Calculated properties

silver chromium sulfide (AgCrS2) [R3m, rhombohedral], spins alternating (0001) planes / GGA-PBEsol / magnetization M 0.00 μB/atom
zirconium chromium nickel boride (ZrCrNi2B2) [P-62m, hexagonal] / GGA-PBE / magnetization M 0.20 μB/atom
cadmium cobalt fluoride (CdCoF4) [Cmmm, orthorhombic], spins alternating (001) planes / HSE03 / magnetization M 0.00 μB/atom
layered perovskite NiK2F4, +4.5% shear strain between [100] and [001] / GGA-PBE / magnetization M 0.00 μB/atom
Co2CuAg intermetallic [P3m1, trigonal] / GGA-PBE / magnetization M 0.84 μB/atom
cubic Laves phase Co2Sc / WC / magnetization M 0.33 μB/atom
Mg4CePtAg2 intermetallic [R-3m, rhombohedral], -0.5% uniaxial strain along [11-20] / GGA-PBEsol / magnetization M 0.13 μB/atom
Fe2Pt3PdNi2 [Pmm2], -2.4% uniaxial strain along [001] / r²SCAN / magnetization M 1.24 μB/atom
RuCoSn2 [P6/mmm], on the lattice of FeCoSn2 / GGA-PBEsol / magnetization M 0.21 μB/atom
CaMnO3 [Pnma], spins alternating (110) planes / mBJ / magnetization M 0.00 μB/atom
strontium manganese oxide (Sr3Mn2O8) [R-3m, rhombohedral] / SCAN / magnetization M 0.31 μB/atom
nickel bromide (NiBr2) [R-3m, rhombohedral], +0.8% biaxial strain in the (0001) plane / r²SCAN+rVV10 / magnetization M 0.67 μB/atom